Formula	Space group	System	experiment	Functional	Remark	Result
Pb$_{0.891}$Mg$_{0.109}$S	Fm$\bar{3}$m	random-alloy phase	-	r²SCAN+rVV10	-	V/N 25.4 Å^3/atom
La$_{6}$CrGe$_{2}$S$_{14}$	P1	(010) slab, S termination above S and La, from the bulk band edges	-	r2SCAN meta-GGA	-	electron affinity 3.80 eV
BaAg$_{2}$O$_{2}$	I4$_{1}$/amd	(101) slab, a half layer of Ag termination above BaO, from the bulk band edges	-	HSE06 hybrid DFT	-	electron affinity 1.41 eV
YRh$_{2}$Si$_{2}$	I4/mmm	(103) slab, Rh termination above Si	-	r2SCAN meta-GGA	-	E$_{surf}$ 1.73 J/m^2
hexagonal CdS	-	S-on-Cd antisite defect	-	HSE06 hybrid DFT	further charges may be stable	ZPL (e⁻ capture at q = +1) 1.52 eV; lattice reorganization energy λ (e⁻ capture, initial q = +1) 0.54 eV; mean phonon energy ħω for electron capture at q = +1 23 meV; classical barrier height E$_{b}$ for radiationless electron capture at defect charge +1 0.44 eV; photoluminescence peak energy for radiative recombination of a conduction-band electron with the defect in charge state +1 0.98 eV; photoluminescence linewidth at 300 K for recombination of a conduction-band electron with the defect in charge state +1 0.41 eV
SbB$_{2}$O$_{4}$F	P3$_{2}$	(11$\bar{2}$0) slab, F (out of OF) termination above B (out of SbB$_{2}$), O, Sb, a half layer of O and O, from the bulk band edges	-	r2SCAN meta-GGA	-	electron affinity 2.63 eV
SmMoO$_{4}$Cl	C2/m	neutral vacant Sm site, Sm-rich	-	r2SCAN meta-GGA	-	defect formation enthalpy ΔH$_{f}$ 13.47 eV
La$_{2}$PS	P4/mmm	(100) slab, a half layer of LaP termination above LaS	-	r²SCAN+rVV10	-	E$_{surf}$ 1.20 J/m^2
MoNiP$_{8}$	P$\bar{3}$1c	(10$\bar{1}$1) slab, a half layer of P termination above P and, on the other side, a half layer of P termination above 3 P	-	r2SCAN meta-GGA	-	mean surface excess energy per unit area 1.27 J/m^2; mean tensile surface stress τ (in-plane average) 1.5 N/m
c-Si	-	(110) slab, Si termination above Si, from the bulk band edges	ionisation energy = 5.3 eV (single crystal, (110) face, clean reconstructed surface)	r2SCAN meta-GGA	-	valence band maximum below the vacuum level 5.29 eV
Mn2Sn3O8	C2/m	(110) surface, ending in O over O and Mn, from the bulk band edges	-	r²SCAN+U	-	valence band maximum below the vacuum level 6.16 eV
Be2SnSiAs4	I-4	(101) surface, ending in As over Be and As, from the bulk band edges	-	HSE06 hybrid DFT	-	valence band maximum below the vacuum level 5.12 eV